amorphous InGaZnO4 quenched at 3 K/ps, Zn atom (neighbours O at 1.90, 1.94, 1.99 and 2.33 Å; H at 1.81 Å; nearest metal Zn at 2.78 Å; 1.81 Å from the defect) at interstitial H (charge 0; as H on metal; nearest metals Zn at 1.8 Å, Zn at 2.1 Å, In at 2.6 Å, Zn at 2.8 Å and In at 3.1 Å) / HSE06 on r²SCAN geometries (remark: a learned potential made the glass; the structure isn't a minimum in HSE06; this form is never the stable one in HSE06) / atomic s spin population ρ_s in the PAW sphere: -0.006 electrons / p-orbital spin population in the atom's PAW sphere: 0.022 electrons / d spin density integrated over the atom's PAW sphere: 0.045 electrons
amorphous In-Ga-Zn oxide (In:Ga:Zn = 1:1:2), Ga atom (neighbours O at 1.78, 1.80 and 1.81 Å; nearest metal In at 2.99 Å; 1.8 Å from the defect) at an O vacancy (charge +1; the missing O was bonded to 1 In and 2 Ga; nearest metals Ga at 1.8 Å, Ga at 1.8 Å, In at 2.3 Å, Zn at 3.1 Å and Ga at 3.4 Å) / LAK on r²SCAN geometries (remark: a learned potential made the glass; this form is never the stable one in HSE06) / atomic s spin population ρ_s in the PAW sphere: 0.022 electrons / p-orbital spin population in the atom's PAW sphere: 0.051 electrons / d spin density integrated over the atom's PAW sphere: 0.016 electrons